According to r2SCAN with HSE06 band edges, an O dopant on a F site in cubic KY3F10 (site 32f at 0.39 0.39 0.39) has an ε(2+/3+) − Ev of 0.34 eV, an Ec − ε(2+/3+) of 8.83 eV, an ε(+/2+) − Ev of 1.40 eV, an Ec − ε(+/2+) of 7.76 eV, an ε(0/+) − Ev of 1.60 eV and an Ec − ε(0/+) of 7.56 eV.
At the r2SCAN with HSE06 band edges level, a Zr vacancy in pyrochlore lanthanum zirconium oxide (in the growth that favours it most) shows a defect formation energy at mid-gap of 2.84 eV.
At the r2SCAN level, the (10-1) surface plane of Ca2ZrTiN4 (P2/m) (top layer N, then CaTi, from the bulk band edges) shows an ionization potential (IP) of 3.56 eV.
At the r2SCAN level, a dilute solid solution of silicon in pyrochlore iridate Y2Ir2O7 (remark: it replaces Ir; with a chemical potential of -0.79 eV for the replaced atom) shows a heat of solution with respect to the pure elemental solute of -5.96 eV.
At the r2SCAN level, a disordered solid solution of HfxZn1−xRh (x = 0.5) (Pm-3m) shows a formation energy from the elements of -0.82 eV atom⁻¹.
According to HSE06, the (10-12) surface plane of BaAgSb (P63/mmc) (top layer AgSb, then 2 Ba, from the bulk band edges) has a conduction band minimum below the vacuum level of 2.75 eV.
At the r2SCAN with HSE06 band edges level, a Se-on-F antisite defect in BaCuSeF (P4/nmm) (in the growth that favours it most) shows an E_f(q = 0, EF = E_VBM) of 3.49 eV and an E_f(q = -1, EF = E_VBM) of 3.59 eV.
At the r2SCAN level, a self-trapped hole (STH) in CaBi2O4 (C2/c) shows a trapping energy E_trap of 0.61 eV, an energy level above the valence band maximum of 1.62 eV, a lattice distortion energy of 1.01 eV and a hopping barrier of 0.30 eV.
According to r2SCAN, the (100) surface plane of NbNiGe (Pnma) (top layer Nb, then Ni) has a surface relaxation Δz of the outer Nb atoms (relative to the slab center, outward positive) of -0.41 Å.
According to r2SCAN, the (100) surface plane of CoNiSi4 (P4/mmm) (top layer NiSi2, then CoSi2 and, on the other side, top layer CoSi2, then NiSi2) has a mean E_surf of 1.75 J/m² and an isotropic part of the mean tensile surface stress of 3.5 N/m.
At the HSE06 level, an Er dopant on an Al site in Al2CS (I-42d) (remark: 4f levels left out) shows an ε(0/+) − Ev of 0.66 eV and an Ec − ε(0/+) of 1.86 eV.
At the r2SCAN level, the (010) surface plane of TiNb3B4 (Pmm2) (top layer TiNbB2, then Nb2B2 and, on the other side, top layer Nb2B2, then TiNbB2) shows a mean E_surf of 3.92 J/m² and an isotropic part of the mean tensile surface stress of 1.9 N/m.
According to r2SCAN with HSE06 band edges, Te vacancy in Zn2MoO4(TeO3) (P21) (remark: further charges may be stable) has a zero-phonon line energy E_ZPL for capture of a hole by the defect with charge -2 of 2.64 eV, a Franck–Condon relaxation energy on hole trapping by the -2 charge state of 1.10 eV, a mean energy of the phonons coupled to hole capture by a centre of charge -2 of 39 meV, a S (Huang–Rhys, lower bound) for h⁺ capture at q = -2 of 28.3, a classical nonradiative hole-trapping barrier (defect charge -2 before capture) of 0.55 eV and an Eem (radiative h⁺ capture, initial charge -2) of 1.55 eV.
According to HSE06, the (100) surface plane of Sn3WO6 (C2/c) (top layer 0.5 Sn (out of Sn2O), then half a layer of O, half a layer of O, O, Sn1.5O (out of Sn2O) and SnW, from the bulk band edges) has a conduction band minimum below the vacuum level of 3.12 eV.
At the r2SCAN level, Al at a substitutional site complexed with Al at a substitutional site in germanium-I shows a pairing energy (positive = bound) for Al_Ge^{-} + Al_Ge^{-} → (Al_Ge–Al_Ge)^{2-} of -0.83 eV.
At the r2SCAN+rVV10 level, the (101) surface plane of Ba8Sb4H2O (I4/mmm) (top layer half a layer of BaO, then Ba) shows a surface energy per unit area of 0.63 J/m².
According to r2SCAN, the (11-20) surface of Ba4PtO6 (R-3c) (ending in 2 Ba over 2 O, from the bulk band edges) has an ionization potential (IP) of 2.72 eV.
According to HSE06, the (012) surface of C7H6NNaO3S2 (P212121) (ending in H over H, H and NaHOS, from the bulk band edges) has a conduction band minimum below the vacuum level of 2.75 eV.
According to r2SCAN with HSE06 band edges, a Cu vacancy in Cu2HgSiSe3S (Cm) has an ε(-/0) − Ev of 0.05 eV and an Ec − ε(-/0) of 1.03 eV.
At the r2SCAN with HSE06 band edges level, an Y vacancy in La3YO6 (R-3) (site 3a at 0 0 0) (remark: further charges may be stable) shows an ε(2+/3+) − Ev of 0.03 eV, an Ec − ε(2+/3+) of 5.36 eV, an ε(+/2+) − Ev of 0.67 eV, an Ec − ε(+/2+) of 4.72 eV, an ε(0/+) − Ev of 0.92 eV and an Ec − ε(0/+) of 4.46 eV.
According to r2SCAN+rVV10, the (100) surface plane of Ca2ScGaTe5 (Cmc21) (top layer Ca2ScGaTe5, then Ca2ScGaTe5) has a surface energy per unit area of 0.73 J/m².
At the r2SCAN with HSE06 band edges level, a Si dopant on a N site in cubic trihafnium tetranitride (I-43d) (in equilibrium with the phases into which the crystal would decompose) shows a defect formation energy at mid-gap of 10.07 eV.
According to r2SCAN+rVV10 with HSE06 band edges, a P interstitial in In2AsP (P-4m2) has a zero-phonon line energy E_ZPL for capture of a hole by the defect with charge 0 of 0.66 eV and a Franck–Condon relaxation energy on hole trapping by the 0 charge state of 0.63 eV.
At the r2SCAN level, a neutral W vacancy in KErW (C2/c) (W-rich) shows a defect formation enthalpy ΔHf of 13.55 eV.
At the r2SCAN+rVV10 level, Cd3ZnTe4 (I-42m) shows a theoretical lowest direct energy gap with spin–orbit effects of 1.03 eV.
At the r2SCAN+rVV10 with HSE06 band edges level, a Se vacancy in Ag2Ga2TeSe3 (C2) (site 4c at 0.25 0.23 0.29) shows an unpaired-spin count for q = +2 of 0.00, an unpaired-spin count for q = 0 of 0.00 and an unpaired-spin count for q = -1 of 1.
According to HSE06, a Li dopant on a Cd site in KCdSb (P4/nmm) has an ε(-/0) − Ev of 0.03 eV and an Ec − ε(-/0) of 0.34 eV.
At the r2SCAN level, the (30-1) surface plane of LaY3S6 (P21/m) (top layer S, then 2 S) shows a surface energy per unit area of 0.65 J/m².
At the r2SCAN+rVV10 with HSE06 band edges level, an Al dopant on a Ti site in Hf2TiS6 (C2/m) shows an ε(-/0) − Ev of 0.00 eV and an Ec − ε(-/0) of 1.30 eV.
According to r2SCAN, NbCrP (Pnma) has a V/N of 13.6 Å³/atom.
At the r2SCAN+rVV10 level, zinc thioindate (R3m) shows an exfoliation energy of 34.2 meV/Å², an E_exfoliation of 63 meV per atom, an interlayer binding energy for an energetically more favourable stacking of 34.7 meV/Å², a vacuum level difference between the two sides of the monolayer of 2.66 eV and a monolayer thickness t (top to bottom atomic plane) of 9.44 Å.
According to r2SCAN+rVV10, MgCl2 (P-3m1) has a layer strain upon isolation from the bulk of 0.0 %, a d_interlayer (bulk) of 5.83 Å and a closest interlayer contact distance of 3.73 Å.